Calculated properties

Sr$_2$RhPd$_3$In$_4$ in C222, No. 21, $\mathrm{Cd_{In}}$ (site 2 of 3), on 1 of 12 sublattice sites; mBEEF (remark: doubtful: it includes the strain energy of another functional's geometry); substitution energy E$_{sub}$ 0.46 eV
Be2PN3 in Cmc21, As substituting for N (next to 3 Be and 1 P), 1 in 18; PET-OMat-S (machine-learned potential) (remark: doubtful: the cell isn't fully relaxed); substitution energy E$_{sub}$ 6.32 eV
BaRh$_2$GaAs in I4mm, No. 107, $\mathrm{Al_{Ga}}$, on 1 of 5 sublattice sites; PET-MAD-S 1.6 (machine-learned potential); substitution energy E$_{sub}$ 0.01 eV
MgHg3S4 in P-43m, P substituting for S, 1 in 32; PBEsol; substitution energy E$_{sub}$ 1.87 eV
Nb$_2$C (diniobium carbide) in Pnma, No. 62, $\mathrm{Ti_{Nb}}$ (site 2 of 2), on 1 of 16 sublattice sites; PBEsol; substitution energy E$_{sub}$ -0.08 eV
Rb$_2$ZnAsH in P2$_1$/m, No. 11, $\mathrm{Al_{Zn}}$, on 1 of 6 sublattice sites; HSE06; substitution energy E$_{sub}$ 0.54 eV
SrAgCu in I-4m2, No. 119, $\mathrm{Mn_{Cu}}$, on 1 of 10 sublattice sites; MACE-MPA-0 (machine-learned potential); substitution energy E$_{sub}$ 1.14 eV
Ti$_3$Pt$_2$Ga in P4/mmm, No. 123, $\mathrm{Ge_{Ga}}$, on 1 of 4 sublattice sites; HSE06; substitution energy E$_{sub}$ -0.07 eV